- bare W(110) surface, Co atom (in C5H5Co; bonded to 5 C, and to 4 W of the surface) of the adsorbed product of the step CoCp2 → Co(C5H5)* + C5H5*, adsorbed at a surface density of 0.88 × 10¹⁴ per cm²: r2SCAN+rVV10 (remark: the product may have lower forms) length of the shortest cobalt–carbon bond 2.09 Å, d_max(Co–C) 2.11 Å, closest Co–W contact distance to the surface 2.37 Å, longest Co–W(surf) bond length 2.84 Å, z coordinate relative to the highest non-hydrogen atom of the slab without adsorbate 1.8 Å